formula	space group	system	theory	remark	result
chalcopyrite cadmium germanium diphosphide	-	-1% biaxial strain parallel to (001)	PET-OMat-S (machine-learned potential)	-	lowest optical phonon at the zone centre (negative if imaginary) 60.15 cm⁻¹
Cd₂InKSe₄	I4̄2m, tetragonal	biaxially strained by +3% in the (001) plane, cell otherwise fixed	HSE06	doubtful: it relaxed to a cell whose proportions differ from the given one's by over 8%	computed band gap 1.43 eV
CGeTi₂	R3m, rhombohedral	-	vdW-DF2	-	volume 14.4 Å³ per atom
Pb3SnSe4	R-3m	-2% biaxial strain in the (0001) plane	GGA-PBEsol	-	energy relative to the unstrained cell 5.314 meV/atom; mean in-plane stress, positive in tension -1.549 GPa
ordered SrCaMgAs₀.₅P₁.₅	Cm, monoclinic	-	PET-OMat-S+D3(BJ) (machine-learned potential)	-	shear modulus (Hill average) 33.56 GPa; Young's modulus (Hill average) 81.53 GPa; highest zone-centre vibration of the computed cell 350.1 cm⁻¹; energy of mixing from SrCaMgP2 and SrCaMgAs2 in the Cmc21 structure 1.256 meV/atom; Poisson's ratio (Hill average) 0.215; longitudinal speed of sound in a polycrystal 5.346 km/s
RhSiSr	P4/nmm, tetragonal	-	r2SCAN+rVV10	-	volume 24.3 Å³ per atom
Ti6LiZn2Sn3	C2/m	-	GGA-PBEsol	-	density 6.469 g/cm³; mean distance to the nearest neighbour 2.814 Å; lattice constant a 10.05 Å; lattice constant b 5.679 Å; lattice constant c 7.030 Å; β of the conventional cell 91.77 °
Ba₂FHI₂	P4̄m2, tetragonal	-	WC	doubtful	hole mass (harmonic mean over directions) 1.763 m_e